bare Mo(110), reaction HfCl4 → HfCl3* + Cl* at a full inhibitor layer of ethanol (bound by EtOH → C2H5O* + ½ H2; 5.9 per nm²), 1.54 nm² cell, gas at 10 Pa | transition-state theory on r²SCAN+rVV10 (remark: not checked against measurements; a higher saddle may lie on the way; from a constrained structure, not a true saddle; includes a rearrangement of the surface; the inhibitors move aside, over an unknown barrier; the top may be a constrained point on the way into the layer; with estimated vibrations) | log10 of the site-normalised net rate (s⁻¹) at 150 °C, parallel reactions not considered: -6.4 | log10 of the site-normalised net rate (s⁻¹) at 250 °C, parallel reactions not considered: -5.3 | log10 of the site-normalised net rate (s⁻¹) at 350 °C, parallel reactions not considered: -4.5